Simulation summary

According to r2SCAN, Cr4Al3 [I4/mmm] has a calculated density of 4.69 g cm⁻³, a decomposition energy (negative if stable) of 52 meV atom⁻¹, a crystal binding energy relative to isolated atoms of 3.68 eV/atom and a density of states at the Fermi level of 0.31 per eV per atom.
At the r2SCAN level, Ba3MnN3 [P63/m] shows a calculated density of 5.31 g cm⁻³, a decomposition energy (negative if stable) of -37 meV atom⁻¹, a crystal binding energy relative to isolated atoms of 4.21 eV/atom and a density of states at the Fermi level of 0.33 per eV per atom.